P-type transport in elpasolite Rb2NaYF6 in Fm-3m was studied in r2SCAN with spin–orbit coupling (remark: The holes are so heavy that they may hop rather than move in bands, which the calculation assumes), where its absolute Seebeck coefficient S(T = 600 K) at doping level N = 1e+18 cm⁻³ equals 878 μV/K, its absolute Seebeck coefficient S(T = 600 K) at doping level N = 1e+19 cm⁻³ equals 680 μV/K, its absolute Seebeck coefficient S(T = 600 K) at doping level N = 1e+20 cm⁻³ equals 482 μV/K and its absolute Seebeck coefficient S(T = 600 K) at doping level N = 1e+21 cm⁻³ equals 282 μV/K.
Within HSE06 with spin–orbit coupling, n-type conduction in tin(IV) sulfide in R-3m is found to have an absolute Seebeck coefficient S(T = 600 K) at doping level N = 1e+18 cm⁻³ of -632 μV/K, an absolute Seebeck coefficient S(T = 600 K) at doping level N = 1e+19 cm⁻³ of -434 μV/K, an absolute Seebeck coefficient S(T = 600 K) at doping level N = 1e+20 cm⁻³ of -241 μV/K and an absolute Seebeck coefficient S(T = 600 K) at doping level N = 1e+21 cm⁻³ of -86 μV/K.
P-type transport in As1 Ru1 V1 in F-43m was studied in r2SCAN with spin–orbit coupling (remark: The undoped crystal's own electrons and holes change the coefficient by 10 μV/K or more up to 10¹⁹ per cm³ at 600 K and up to 10²⁰ at 900 K, and the second set's often at heavier doping and lower temperature too. Those values, of which some even have their sign reversed, hang on the gap, and on giving electrons and holes the same relaxation time. r2SCAN usually makes a gap too narrow. HSE06 gives these bands a gap of 1.08 eV), where its absolute Seebeck coefficient S(T = 600 K) at doping level N = 1e+18 cm⁻³ equals 38 μV/K, its absolute Seebeck coefficient S(T = 600 K) at doping level N = 1e+19 cm⁻³ equals 418 μV/K, its absolute Seebeck coefficient S(T = 600 K) at doping level N = 1e+20 cm⁻³ equals 335 μV/K and its absolute Seebeck coefficient S(T = 600 K) at doping level N = 1e+21 cm⁻³ equals 156 μV/K.
P-type transport in O1 Sr2 Te1 in P4/nmm was studied in r2SCAN with spin–orbit coupling, where its absolute Seebeck coefficient S(T = 600 K) at doping level N = 1e+18 cm⁻³ equals 640 μV/K, its absolute Seebeck coefficient S(T = 600 K) at doping level N = 1e+19 cm⁻³ equals 443 μV/K, its absolute Seebeck coefficient S(T = 600 K) at doping level N = 1e+20 cm⁻³ equals 253 μV/K and its absolute Seebeck coefficient S(T = 600 K) at doping level N = 1e+21 cm⁻³ equals 96 μV/K.
Holes in AgCd2GaSe4 in I-42m was studied in r2SCAN with spin–orbit coupling (remark: The undoped crystal's own electrons and holes change the coefficient by 10 μV/K or more up to 10¹⁸ per cm³ at 900 K, and the second set's often at heavier doping and lower temperature too. Those values hang on the gap, and on giving electrons and holes the same relaxation time. r2SCAN usually makes a gap too narrow. HSE06 gives these bands a gap of 1.39 eV), where its absolute Seebeck coefficient S(T = 600 K) at doping level N = 1e+18 cm⁻³ equals 628 μV/K, its absolute Seebeck coefficient S(T = 600 K) at doping level N = 1e+19 cm⁻³ equals 432 μV/K, its absolute Seebeck coefficient S(T = 600 K) at doping level N = 1e+20 cm⁻³ equals 250 μV/K and its absolute Seebeck coefficient S(T = 600 K) at doping level N = 1e+21 cm⁻³ equals 116 μV/K.
Within r2SCAN with spin–orbit coupling, p-type transport in Li4 N2 Sr1 in I41/amd (remark: The undoped crystal's own electrons and holes change the coefficient by 10 μV/K or more up to 10¹⁸ per cm³ at 900 K, and the second set's often at heavier doping and lower temperature too. Those values hang on the gap, and on giving electrons and holes the same relaxation time. r2SCAN usually makes a gap too narrow. HSE06 gives these bands a gap of 1.83 eV) is found to have an absolute Seebeck coefficient S(T = 600 K) at doping level N = 1e+18 cm⁻³ of 779 μV/K, an absolute Seebeck coefficient S(T = 600 K) at doping level N = 1e+19 cm⁻³ of 580 μV/K, an absolute Seebeck coefficient S(T = 600 K) at doping level N = 1e+20 cm⁻³ of 383 μV/K and an absolute Seebeck coefficient S(T = 600 K) at doping level N = 1e+21 cm⁻³ of 192 μV/K.
Within r2SCAN with spin–orbit coupling, electrons in CuH in P63mc (remark: The undoped crystal's own electrons and holes change the coefficient by 10 μV/K or more up to 10¹⁸ per cm³ at 600 K and up to 10¹⁹ at 900 K, and the second set's often at heavier doping and lower temperature too. Those values hang on the gap, and on giving electrons and holes the same relaxation time. r2SCAN usually makes a gap too narrow. HSE06 gives these bands a gap of 1.46 eV) is found to have an absolute Seebeck coefficient S(T = 600 K) at doping level N = 1e+18 cm⁻³ of -572 μV/K, an absolute Seebeck coefficient S(T = 600 K) at doping level N = 1e+19 cm⁻³ of -387 μV/K, an absolute Seebeck coefficient S(T = 600 K) at doping level N = 1e+20 cm⁻³ of -196 μV/K and an absolute Seebeck coefficient S(T = 600 K) at doping level N = 1e+21 cm⁻³ of -55 μV/K.
Within r2SCAN with spin–orbit coupling, p-type transport in Ca1 Pt1 Si1 in P213 (remark: The undoped crystal's own electrons and holes change the coefficient by 10 μV/K or more up to 10²¹ per cm³ at 300 K, up to 10²¹ at 600 K and up to 10²¹ at 900 K, and the second set's often at heavier doping and lower temperature too. Those values hang on the overlap, and on giving electrons and holes the same relaxation time. HSE06 gives these bands no gap) is found to have an absolute Seebeck coefficient S(T = 600 K) at doping level N = 1e+18 cm⁻³ of 16 μV/K, an absolute Seebeck coefficient S(T = 600 K) at doping level N = 1e+19 cm⁻³ of 16 μV/K, an absolute Seebeck coefficient S(T = 600 K) at doping level N = 1e+20 cm⁻³ of 16 μV/K and an absolute Seebeck coefficient S(T = 600 K) at doping level N = 1e+21 cm⁻³ of 16 μV/K.
Within HSE06 with spin–orbit coupling, n-type conduction in Cs1 S2 Sb1 in P21/c is found to have an absolute Seebeck coefficient S(T = 600 K) at doping level N = 1e+18 cm⁻³ of -605 μV/K, an absolute Seebeck coefficient S(T = 600 K) at doping level N = 1e+19 cm⁻³ of -407 μV/K, an absolute Seebeck coefficient S(T = 600 K) at doping level N = 1e+20 cm⁻³ of -210 μV/K and an absolute Seebeck coefficient S(T = 600 K) at doping level N = 1e+21 cm⁻³ of -34 μV/K.
Holes in KSr4(BO3)3 in Ama2 was studied in r2SCAN with spin–orbit coupling (remark: The holes are so heavy that they may hop rather than move in bands, which the calculation assumes), where its absolute Seebeck coefficient S(T = 600 K) at doping level N = 1e+18 cm⁻³ equals 756 μV/K, its absolute Seebeck coefficient S(T = 600 K) at doping level N = 1e+19 cm⁻³ equals 558 μV/K, its absolute Seebeck coefficient S(T = 600 K) at doping level N = 1e+20 cm⁻³ equals 359 μV/K and its absolute Seebeck coefficient S(T = 600 K) at doping level N = 1e+21 cm⁻³ equals 157 μV/K.
Within HSE06 with spin–orbit coupling, holes in BaScF5 in C2/c (remark: The holes are so heavy that they may hop rather than move in bands, which the calculation assumes) is found to have an absolute Seebeck coefficient S(T = 600 K) at doping level N = 1e+18 cm⁻³ of 874 μV/K, an absolute Seebeck coefficient S(T = 600 K) at doping level N = 1e+19 cm⁻³ of 675 μV/K, an absolute Seebeck coefficient S(T = 600 K) at doping level N = 1e+20 cm⁻³ of 477 μV/K and an absolute Seebeck coefficient S(T = 600 K) at doping level N = 1e+21 cm⁻³ of 280 μV/K.
Within r2SCAN with spin–orbit coupling, p-type transport in germania in C2 (remark: The holes are so heavy that they may hop rather than move in bands, which the calculation assumes) is found to have an absolute Seebeck coefficient S(T = 600 K) at doping level N = 1e+18 cm⁻³ of 817 μV/K, an absolute Seebeck coefficient S(T = 600 K) at doping level N = 1e+19 cm⁻³ of 619 μV/K, an absolute Seebeck coefficient S(T = 600 K) at doping level N = 1e+20 cm⁻³ of 421 μV/K and an absolute Seebeck coefficient S(T = 600 K) at doping level N = 1e+21 cm⁻³ of 226 μV/K.
Electrons in BiAsS3 in Pnma was studied in HSE06 with spin–orbit coupling, where its absolute Seebeck coefficient S(T = 600 K) at doping level N = 1e+18 cm⁻³ equals -558 μV/K, its absolute Seebeck coefficient S(T = 600 K) at doping level N = 1e+19 cm⁻³ equals -361 μV/K, its absolute Seebeck coefficient S(T = 600 K) at doping level N = 1e+20 cm⁻³ equals -175 μV/K and its absolute Seebeck coefficient S(T = 600 K) at doping level N = 1e+21 cm⁻³ equals -50 μV/K.
Within r2SCAN with spin–orbit coupling, p-type transport in Au2 O4 Sr1 in I41/a is found to have an absolute Seebeck coefficient S(T = 600 K) at doping level N = 1e+18 cm⁻³ of 822 μV/K, an absolute Seebeck coefficient S(T = 600 K) at doping level N = 1e+19 cm⁻³ of 624 μV/K, an absolute Seebeck coefficient S(T = 600 K) at doping level N = 1e+20 cm⁻³ of 427 μV/K and an absolute Seebeck coefficient S(T = 600 K) at doping level N = 1e+21 cm⁻³ of 240 μV/K.
Within r2SCAN with spin–orbit coupling, n-type conduction in Cu2 Ge1 Mg1 Se4 in I-42m (remark: The undoped crystal's own electrons and holes change the coefficient by 10 μV/K or more up to 10¹⁸ per cm³ at 600 K and up to 10¹⁹ at 900 K, and the second set's often at heavier doping and lower temperature too. Those values hang on the gap, and on giving electrons and holes the same relaxation time. r2SCAN usually makes a gap too narrow. HSE06 gives these bands a gap of 1.15 eV) is found to have an absolute Seebeck coefficient S(T = 600 K) at doping level N = 1e+18 cm⁻³ of -299 μV/K, an absolute Seebeck coefficient S(T = 600 K) at doping level N = 1e+19 cm⁻³ of -158 μV/K and an absolute Seebeck coefficient S(T = 600 K) at doping level N = 1e+20 cm⁻³ of -106 μV/K.
N-type conduction in ordered Mg0.25Hg0.75Te in I-42m was studied in r2SCAN with spin–orbit coupling (remark: The undoped crystal's own electrons and holes change the coefficient by 10 μV/K or more up to 10¹⁸ per cm³ at 600 K and up to 10¹⁸ at 900 K, and the second set's often at heavier doping and lower temperature too. Those values hang on the gap, and on giving electrons and holes the same relaxation time. r2SCAN usually makes a gap too narrow. HSE06 gives these bands a gap of 0.54 eV), where its absolute Seebeck coefficient S(T = 600 K) at doping level N = 1e+18 cm⁻³ equals -155 μV/K and its absolute Seebeck coefficient S(T = 600 K) at doping level N = 1e+19 cm⁻³ equals -83 μV/K.
N-type conduction in ordered Hf0.5Ti0.5O2 in P-1 was studied in HSE06 with spin–orbit coupling (remark: The electrons are so heavy that they may hop rather than move in bands, which the calculation assumes), where its absolute Seebeck coefficient S(T = 600 K) at doping level N = 1e+18 cm⁻³ equals -826 μV/K, its absolute Seebeck coefficient S(T = 600 K) at doping level N = 1e+19 cm⁻³ equals -627 μV/K, its absolute Seebeck coefficient S(T = 600 K) at doping level N = 1e+20 cm⁻³ equals -429 μV/K and its absolute Seebeck coefficient S(T = 600 K) at doping level N = 1e+21 cm⁻³ equals -234 μV/K.
P-type transport in Cd1 Mg2 Se2 Te1 in Cmc21 was studied in HSE06 with spin–orbit coupling, where its absolute Seebeck coefficient S(T = 600 K) at doping level N = 1e+18 cm⁻³ equals 673 μV/K, its absolute Seebeck coefficient S(T = 600 K) at doping level N = 1e+19 cm⁻³ equals 475 μV/K, its absolute Seebeck coefficient S(T = 600 K) at doping level N = 1e+20 cm⁻³ equals 282 μV/K and its absolute Seebeck coefficient S(T = 600 K) at doping level N = 1e+21 cm⁻³ equals 114 μV/K.
P-type transport in Ca2 Hf3 O8 in C2/m was studied in HSE06 with spin–orbit coupling, where its absolute Seebeck coefficient S(T = 600 K) at doping level N = 1e+18 cm⁻³ equals 800 μV/K, its absolute Seebeck coefficient S(T = 600 K) at doping level N = 1e+19 cm⁻³ equals 601 μV/K, its absolute Seebeck coefficient S(T = 600 K) at doping level N = 1e+20 cm⁻³ equals 403 μV/K and its absolute Seebeck coefficient S(T = 600 K) at doping level N = 1e+21 cm⁻³ equals 204 μV/K.
N-type conduction in Ag1 As1 Ca1 in P-62m was studied in r2SCAN with spin–orbit coupling (remark: The undoped crystal's own electrons and holes change the coefficient by 10 μV/K or more up to 10¹⁸ per cm³ at 300 K, up to 10¹⁹ at 600 K and up to 10¹⁹ at 900 K, and the second set's often at heavier doping and lower temperature too. Those values, of which some even have their sign reversed, hang on the gap, and on giving electrons and holes the same relaxation time. r2SCAN usually makes a gap too narrow. HSE06 gives these bands a gap of 0.07 eV), where its absolute Seebeck coefficient S(T = 600 K) at doping level N = 1e+18 cm⁻³ equals 21 μV/K, its absolute Seebeck coefficient S(T = 600 K) at doping level N = 1e+19 cm⁻³ equals -64 μV/K and its absolute Seebeck coefficient S(T = 600 K) at doping level N = 1e+20 cm⁻³ equals -56 μV/K.
Holes in orthorhombic TiNiSi in Pnma was studied in HSE06 with spin–orbit coupling, where its absolute Seebeck coefficient S(T = 600 K) at doping level N = 1e+18 cm⁻³ equals -16 μV/K, its absolute Seebeck coefficient S(T = 600 K) at doping level N = 1e+19 cm⁻³ equals -15 μV/K, its absolute Seebeck coefficient S(T = 600 K) at doping level N = 1e+20 cm⁻³ equals -4 μV/K and its absolute Seebeck coefficient S(T = 600 K) at doping level N = 1e+21 cm⁻³ equals 64 μV/K.
P-type transport in Ag2 S3 Si1 in Cc was studied in r2SCAN with spin–orbit coupling, where its absolute Seebeck coefficient S(T = 600 K) at doping level N = 1e+18 cm⁻³ equals 773 μV/K, its absolute Seebeck coefficient S(T = 600 K) at doping level N = 1e+19 cm⁻³ equals 575 μV/K, its absolute Seebeck coefficient S(T = 600 K) at doping level N = 1e+20 cm⁻³ equals 377 μV/K and its absolute Seebeck coefficient S(T = 600 K) at doping level N = 1e+21 cm⁻³ equals 180 μV/K.
Within r2SCAN with spin–orbit coupling, n-type conduction in B2 Ir3 Tm1 in P6/mmm (remark: The undoped crystal's own electrons and holes change the coefficient by 10 μV/K or more up to 10²¹ per cm³ at 300 K, up to 10²¹ at 600 K and up to 10²¹ at 900 K, and the second set's often at heavier doping and lower temperature too. Those values hang on the overlap, and on giving electrons and holes the same relaxation time. r2SCAN can close a real gap. In the DFT code and without spin-orbit coupling, HSE06 gives these bands no gap) is found to have an absolute Seebeck coefficient S(T = 600 K) at doping level N = 1e+18 cm⁻³ of -21 μV/K, an absolute Seebeck coefficient S(T = 600 K) at doping level N = 1e+19 cm⁻³ of -21 μV/K, an absolute Seebeck coefficient S(T = 600 K) at doping level N = 1e+20 cm⁻³ of -21 μV/K and an absolute Seebeck coefficient S(T = 600 K) at doping level N = 1e+21 cm⁻³ of -21 μV/K.
Within r2SCAN with spin–orbit coupling, electrons in Mg4Te3S in Pmm2 is found to have an absolute Seebeck coefficient S(T = 600 K) at doping level N = 1e+18 cm⁻³ of -424 μV/K, an absolute Seebeck coefficient S(T = 600 K) at doping level N = 1e+19 cm⁻³ of -233 μV/K and an absolute Seebeck coefficient S(T = 600 K) at doping level N = 1e+20 cm⁻³ of -86 μV/K.